| compound | space group | case | method | remark | result |
|---|---|---|---|---|---|
| Sr2HgGa | Fm-3m | - | r²SCAN | - | B_0 34 GPa |
| Al2S3 | R32 | - | vdW-DF3-opt2 | - | mean atomic volume 20.3 Å^3/atom |
| rhombohedral Ge2TeI2 | R-3m | - | an optimally tuned hybrid with spin-orbit coupling | - | theoretical band-gap energy 1.26 eV |
| orthorhombic Li2AgAs | Cmcm | - | HSE | - | theoretical E_g (direct) 0.65 eV |
| monoclinic Th5N6 | C2/m | - | r²SCAN | - | E_form -1.73 eV per atom |
| orthorhombic BaY4Ga5 | Cmcm | - | r2SCAN+rVV10 | the magnetic order is undecided | net magnetic moment μ 0.07 μ_B/atom |
| rhombohedral LiTaO2 | R3m | - | GGA-PBEsol | - | B_0 167 GPa |
| monoclinic La47ScNi15B | Cm | spin-unpolarized | r²SCAN | - | crystallographic density D_x 6.46 g/cc; energy of cohesion 4.29 eV per atom; DOS(E_F) 1.092 per eV per atom |
| rhombohedral ZnPdO3 | R-3 | - | r²SCAN | - | B_0 184 GPa |
| orthorhombic Sc2TeS2 | Fddd | - | r²SCAN | - | mean atomic volume 24.5 Å^3/atom |
| SrAg15ZnGa8Al7Se32 | P-4 | - | HSEsol | - | net magnetic moment μ 0.00 μ_B/atom |
| orthorhombic LaRhO3 | - | - | HSE | - | net magnetic moment μ 0.00 μ_B/atom |